crystal & space group & system & method & result \\
\hline
Li₃Mn₄FeNi₃CuGe₄ & P4̄3m & - & r2SCAN meta-GGA & mass per unit volume 6.85 g/cm^3; E_hull (compound itself excluded from the hull) 62 meV atom⁻¹; cohesive energy 3.73 eV per atom; DOS at the Fermi level 0.30 per eV per atom \\
Ba2TaVO6 & I4/mmm & temperature: 300, grain: 50 & Boltzmann equation in the hybrid HSE06 & mode-averaged relative phonon linewidth ⟨Γ/ω⟩ (HSE06 + BTE, 300 K) 1.81 %; coherence (tunnelling) conductivity normalised to total κ_L at room temperature (HSE06 + BTE) 5.11 % \\